Calculated properties

Compound & System & Functional & Remark & Energy relative to AcBbA BaAcB stacking [meV per unit cell] & Interlayer spacing between the facing atomic planes [Å] \\
\hline
bilayer of α-In2Se3-type In2S3 (fourfold side down) on α-In2Se3-type In2S3 (fourfold side up) in AcBbA AcCbA stacking & stacking sequence read from the bottom up, capital letters denote anions & rev-vdW-DF2 & not checked against measurements; a layer's own planes slip at some shifts, so it may keep its form only by symmetry; sensitive to the choice of valence shells & 86.13 & 3.689 \\
bilayer of α-In2Se3 (fourfold side down) on α-In2Se3 (fourfold side up) in AcBbA AcCbA stacking & stacking sequence read from the bottom up, capital letters denote anions & r²SCAN+rVV10 & not checked against measurements & 89.80 & 3.910 \\